First-principles data

PBEsol predicts that PdHfZr2Si4 (space group Pm, No. 6) has a DOS within ~0.4 eV of E_F of 0.524 states/eV per atom.